Computed values

At the HSE06 level, MnCa₂I₆ (P3̄1m, no. 162) shows a net magnetization of 0.6 μB per atom.